Cd2Zn3S2Se3 in Imm2 by Stillinger-Weber (force field) -> bulk modulus K 67 GPa
CdY in Pm-3m by PBEsol -> bulk modulus K 65 GPa
BaPdMnGa in R3m by r²SCAN -> bulk modulus K 49 GPa
Sn in P63/mmc by r²SCAN -> bulk modulus K 43 GPa; vs experiment: Sn (β, I41/amd): bulk modulus 58.2 GPa (293 K)